Calculated properties

B2GP-PLYP-D3(BJ)//ωB97X-D3(BJ) gives the gas-phase dissociative ionization e⁻ + InH(NMe2) → In(NMe2)⁺ + H + 2 e⁻ (remark: not checked against measurements) a thermochemical threshold at 0 K of 7.80 eV.
ωB97M-V//ωB97X-D3(BJ) gives the gas-phase dissociative electron attachment e⁻ + ZnCl2(PMe3) → ZnCl(PMe3)⁻ (as loosely held pieces) + Cl (remark: not checked against measurements) a thermochemical threshold at 0 K of 2.98 eV.
r2SCAN-D4//ωB97X-D3(BJ) gives Cl⁻ production by DEA to gas-phase TaF<sub>2</sub>Cl<sub>2</sub> with TaF<sub>2</sub>Cl as the neutral fragment (remark: not checked against measurements) a thermochemical threshold at 0 K of 0.85 eV.
ωB97M-V//ωB97X-D3(BJ) predicts that the gas-phase dissociative electron attachment e⁻ + AlMe(NH2)2 → Al(NH2)2⁻ + CH3 (remark: not checked against measurements) has a thermochemical threshold at 0 K of 2.65 eV.
B2GP-PLYP-D3(BJ)//ωB97X-D3(BJ) gives the gas-phase dissociative ionization e⁻ + RuCp(SiH3)(CO) → RuCp(SiH3) + CO⁺ + 2 e⁻ (remark: not checked against measurements) a thermochemical threshold at 0 K of 17.24 eV.
CCSD(T)//ωB97X-D3(BJ) predicts that the gas-phase dissociative ionization e⁻ + InMe2(NSi2H6) → InMe2 + NSi2H6⁺ (rearranged) + 2 e⁻ (remark: not checked against measurements) has a thermochemical threshold at 0 K of 9.58 eV.
CCSD(T)//ωB97X-D3(BJ) gives the SnHF⁺ + H + 2e⁻ channel in electron ionization of gaseous SnH<sub>2</sub>F (remark: not checked against measurements) a thermochemical threshold at 0 K of 10.93 eV.
PBE0-D3(BJ)//ωB97X-D3(BJ) predicts that the gas-phase dissociative ionization e⁻ + AlCl2(Me-amd) → AlCl2⁺ + Me-amd + 2 e⁻ (Me-amd: N,N'-dimethylacetamidinato) (remark: not checked against measurements) has a thermochemical threshold at 0 K of 13.09 eV.
r2SCAN-D4//ωB97X-D3(BJ) gives the gas-phase dissociative ionization e⁻ + Al(tBu)Cl2 → Al(tBu)Cl + Cl⁺ + 2 e⁻ (remark: not checked against measurements) a thermochemical threshold at 0 K of 17.99 eV.
PBE0-D3(BJ)//ωB97X-D3(BJ) predicts that the HfBr<sub>2</sub>⁺ + O + 2e⁻ channel in electron ionization of gaseous HfOBr<sub>2</sub> (remark: not checked against measurements) has a thermochemical threshold at 0 K of 14.52 eV.
ωB97M-V//ωB97X-D3(BJ) gives the gas-phase dissociative ionization e⁻ + ZrF3(NMe2) → ZrF2(NMe2) + F⁺ + 2 e⁻ (remark: not checked against measurements) a thermochemical threshold at 0 K of 24.09 eV.
r2SCAN-D4//ωB97X-D3(BJ) gives the gas-phase dissociative ionization e⁻ + Ta(OMe)3 → Ta(OMe)2 + OCH3⁺ (rearranged) + 2 e⁻ (remark: not checked against measurements; a ground state's spin is unsure) a thermochemical threshold at 0 K of 12.03 eV.
PBE0-D3(BJ)//ωB97X-D3(BJ) predicts that the AsOCl⁻ + O dissociation channel of electron attachment to an isolated AsO<sub>2</sub>Cl molecule (remark: not checked against measurements) has a thermochemical threshold at 0 K of 0.97 eV.
ωB97M-V//ωB97X-D3(BJ) gives the gas-phase dissociative ionization e⁻ + HfO(OH)2 → HfO(OH)⁺ + OH + 2 e⁻ (remark: not checked against measurements) a thermochemical threshold at 0 K of 12.45 eV.
ωB97M-V//ωB97X-D3(BJ) predicts that the ClO<sub>2</sub>⁺ + O + 2e⁻ channel in electron ionization of gaseous ClO<sub>3</sub> (remark: not checked against measurements) has a thermochemical threshold at 0 K of 12.05 eV.
ωB97M-V//ωB97X-D3(BJ) gives the gas-phase dissociative electron attachment e⁻ + RhBr(CO)3 → RhBr(CO)2⁻ + CO (remark: not checked against measurements) a thermochemical threshold at 0 K of -0.92 eV.
ωB97M-V//ωB97X-D3(BJ) predicts that the gas-phase dissociative ionization e⁻ + TiCpH3 → TiH3 + Cp⁺ + 2 e⁻ (remark: not checked against measurements; unsure, as CCSD(T) disagrees) has a thermochemical threshold at 0 K of 12.12 eV.
B2GP-PLYP-D3(BJ)//ωB97X-D3(BJ) gives electron-impact ion-pair formation from gas-phase TiOBr giving TiO⁺ and Br⁻ (remark: not checked against measurements) a thermochemical threshold at 0 K of 7.57 eV.
ωB97M-V//ωB97X-D3(BJ) gives the gas-phase dissociative ionization e⁻ + InMe(OH2) → InMe⁺ + H2O + 2 e⁻ (remark: not checked against measurements) a thermochemical threshold at 0 K of 7.64 eV.
B2GP-PLYP-D3(BJ)//ωB97X-D3(BJ) gives the gas-phase dissociative ionization e⁻ + VEtCl3 → VEtCl2⁺ + Cl + 2 e⁻ (remark: not checked against measurements; spin-contaminated) a thermochemical threshold at 0 K of 11.55 eV.
r2SCAN-D4//ωB97X-D3(BJ) predicts that the gas-phase dissociative ionization e⁻ + BCl3(OMe2) → BCl3 + Me2O⁺ + 2 e⁻ (remark: not checked against measurements) has a thermochemical threshold at 0 K of 9.93 eV.
ωB97M-V//ωB97X-D3(BJ) predicts that the gas-phase ion-pair formation e⁻ + Rh(thd)(CO) → Rh(thd)⁻ + CO⁺ + e⁻ (thd: 2,2,6,6-tetramethyl-3,5-heptanedionato) (remark: not checked against measurements; a ground state's spin is unsure; spin-contaminated) has a thermochemical threshold at 0 K of 15.62 eV.
PBE0-D3(BJ)//ωB97X-D3(BJ) predicts that Cl⁻ production by DEA to gas-phase SiHCl<sub>2</sub> with SiHCl as the neutral fragment (remark: not checked against measurements) has a thermochemical threshold at 0 K of 0.01 eV.
ωB97M-V//ωB97X-D3(BJ) predicts that the gas-phase ion-pair formation e⁻ + Ti(NMe2) → Ti⁺ + NMe2⁻ + e⁻ (remark: not checked against measurements; unsure, as CCSD(T) disagrees; a ground state's spin is unsure) has a thermochemical threshold at 0 K of 8.82 eV.